Simulation summary

formula; symmetry; system; functional; remark; S (900 K, doping 1e+18 cm⁻³) [uV/K]; S (900 K, doping 1e+19 cm⁻³) [uV/K]; S (900 K, doping 1e+20 cm⁻³) [uV/K]; S (900 K, doping 1e+21 cm⁻³) [uV/K]
Nb2O5 (niobium(V) oxide); P2_1/m, no. 11; valence-band holes; r²SCAN + SOC; -; 850; 651; 454; 260
BaAu2(SO4)4; C2/m, no. 12; valence-band holes; HSE06 + SOC; The holes are so heavy that they may hop rather than move in bands, which the calculation assumes; 796; 598; 399; 195
Sr2WN3; P-1; electrons; HSE06 + SOC; -; -661; -463; -269; -102
CdBeTe2; I-42d, no. 122; electrons as charge carriers; r²SCAN + SOC; -; -670; -473; -285; -132
C6H3CsN2O6; P-1, no. 2; electrons as charge carriers; r²SCAN + SOC; -; -729; -533; -333; -123
X2-scandium oxyorthosilicate; -; electrons as charge carriers; HSE06 + SOC; -; -768; -570; -371; -174
K2SnO2; P2_12_12_1, no. 19; valence-band holes; HSE06 + SOC; -; 710; 512; 316; 132
β-K2SO4-type barium orthosilicate; -; electrons as charge carriers; r²SCAN + SOC; -; -638; -442; -258; -140